DFT results

## Br1 Cu1 Se3 (Pmna, no. 53)
r2SCAN+rVV10 with independent particles and HSE06's gap results
ε∞ (IPA): 7.25
variation of the optical absorption onset with polarisation: 0.29 eV
maximum theoretical power conversion efficiency (PCE) of a solar absorber layer 500 nm thick: 13.7 %
α(589 nm): 0.37 per μm

## Y₂CdS₄ thiospinel
r2SCAN+rVV10 results
E_f: -1.95 eV/atom

## Ge2 Pb1 S3 (Cmc2₁, no. 36), face: (0 1 0)
a search for surface states (r2SCAN+rVV10) results
calculated total extent of surface states into the band gap: 0.00 eV
calculated in-gap extent of occupied surface states above the bulk VBM: 0.00 eV
calculated extension of empty surface states into the gap from the conduction band edge: 0.00 eV

## S1 Se1 Ta1 (R3m, no. 160)
rev-vdW-DF2 results
atomic volume: 20.6 Å³/atom

## Hg1 O2 Y2 (I4/mmm, no. 139)
r²SCAN results
lowest principal plasma energy: 1.79 eV
solar absorptance αs (flat surface): 51 %
luminous transmittance in daylight (200 nm film): 0.0 %
ratio of the second-largest to the largest principal plasma energy: 1

## I1 Na1 (P6₃/mmc, no. 194)
r²SCAN results
ion-clamped dielectric constant (r²SCAN): 3.21
measured: I1 Na1 (Fm-3m): electronic permittivity 3.08

## H2 I1 Li1 Sr1 (P4mm, no. 99)
r²SCAN results
ρ_calc: 3.34 g/cm^3
E_compound − E_competing phases: 77 meV per atom
E_coh: 2.79 eV/atom

## YCl (R-3m)
r2SCAN+rVV10 results
remark: the magnetic order is undecided
highest magnetic moment on any atom: 0.27 μ_B
μ_0M_s: 0.18 T
absolute spin polarisation at the Fermi level: 81 %
energy by which FM order is favored over the best competing order: 1 meV per magnetic atom

## LaAgCd (P-62m)
isotropic Eliashberg theory in r2SCAN results
r2SCAN-based critical temperature within the isotropic Migdal–Eliashberg formalism: 3.4 K

## Ca3 N1 Na1 (R3m, no. 160)
r²SCAN results
E_f: -0.49 eV/atom

## Au4 Ho1 (I4/m, no. 87)
r²SCAN results
average Au 4f7/2 screening shift: 0.07 eV

## Al5 Pd4 Si3 (P4̄3m, no. 215)
PBEsol results
E_f: -0.56 eV/atom

## K3Ag3Sb2 (R-3m)
r²SCAN results
calculated Kane energy EP of the lowest direct interband transition: 4.10 eV

## B1 C1 Mg1 (P6₃/mmc, no. 194)
PBEsol, harmonic results
minimum PBEsol ω_opt at Γ (< 0 if imaginary): 135 1/cm
highest Γ-point phonon frequency without LO-TO splitting (PBEsol): 1054 1/cm
minimum phonon wavenumber over wave vectors that double the unit cell (DFT-PBEsol, negative when imaginary): 84 1/cm
PBEsol minimum phonon frequency ω_min (negative if imaginary, otherwise set to 0): -216 1/cm
highest phonon frequency calculated with PBEsol: 1054 1/cm

## As2 Ba2 Cd2 Sb1 (C2/m, no. 12)
r2SCAN+rVV10 results
E_f: -0.91 eV/atom

## Hg1 O4 Te1 (P2/c, no. 13)
an independent-particle absorption spectrum (r2SCAN+rVV10, shifted to HSE06's gap) results
Δn at 589 nm: 0.124
refractive index n (λ = 589 nm): 2.13
calculated blueshift of the optical absorption onset from the electronic band gap: 0.65 eV